IrMnSi2Y (space group #119) was studied in r2SCAN + spin-orbit coupling, where its magnetic anisotropy constant equals 1.30 MJ/m³ and its magnetic anisotropy energy equals 0.66 meV per magnetic atom. Within r2SCAN meta-GGA, AlCrO6V2 (space group #146) is found to have a Curie temperature of 179 K, a magnon bandwidth of 114 meV, a spin wave stiffness of 577 meV Å² and an exchange stiffness of 2.4 pJ/m. Within r2SCAN + spin-orbit coupling, P2S6SbTl (space group #4) is found to have a undoped Seebeck coefficient with scattering by density of states (900 K) of -330 μV/K. Within r2SCAN meta-GGA, the 193Ir nuclear gamma resonance (NGR) spectrum of IrNiScSi2 (space group #119) is found to have a quadrupole splitting (Ir) of -0.57 mm/s, a field gradient Vzz (Ir) of -3.72 ×10²¹ V/m² and a field gradient's asymmetry (Ir) of 0.07. Within r2SCAN + spin-orbit coupling, free carriers (electrons) in Mo3S4Se4W (space group #156) (remark: The undoped crystal's own electrons and holes change the coefficient by 10 μV/K or more up to 10¹⁸ per cm³ at 600 K and up to 10¹⁹ at 900 K, and the second set's often at heavier doping and lower temperature too. Those values hang on the gap, and on giving electrons and holes the same relaxation time. r2SCAN usually makes a gap too narrow. HSE06 gives these bands a gap of 0.90 eV) is found to have a highest power factor over relaxation time (300 K) of 5.2 ×10¹⁰ W/(m K² s), a highest power factor over relaxation time (600 K) of 13 ×10¹⁰ W/(m K² s) and a highest power factor over relaxation time (900 K) of 21 ×10¹⁰ W/(m K² s). Within HSE06 + spin-orbit coupling, the InxAl1−xN (x = 0.375)/AlN heterojunction (substrate: GaN(0001)) (remark: this method failed a lab check: barrier for holes) is found to have a hole barrier from the first layer into the second of 0.385 eV. Within r2SCAN meta-GGA, AlB2Ir5Zr2 (space group #127) is found to have a field gradient Vzz (B) of -0.28 ×10²¹ V/m², a quadrupole coupling size (B) of 0.273 MHz and a highest NQR line (B) of 0.137 MHz. Within HSE06 + spin-orbit coupling, holes in zinc monosulfide (space group #156) is found to have a highest power factor over relaxation time (300 K) of 9.3 ×10¹⁰ W/(m K² s), a highest power factor over relaxation time (600 K) of 27 ×10¹⁰ W/(m K² s) and a highest power factor over relaxation time (900 K) of 48 ×10¹⁰ W/(m K² s).